Calculated properties

At the PBEsol level, ordered TlBr₀.₅Cl₀.₅ [P4/mmm] shows a volume of 33.5 Å³ per atom.
According to PBEsol, the (112̄0) ordered Cd₀.₅Zn₀.₅Te surface [P3m1] (11.0-Å-thick slab) has a surface energy of 0.23 J/m².